When antipolar orthorhombic (Pbca) HfO2 with La on 6.25% of the cation sites and compensating vacancies on 1.56% of the O sites (clamped to the polar phase's (111) plane at +1% biaxial strain, in its own lowest orientation, one quasi-random Hf30La2O63 cell) is calculated with r2SCAN+rVV10, the average Bader charge of La is 2.14 e, the average Bader charge of Hf is 2.73 e and the average Bader charge of O is -1.37 e.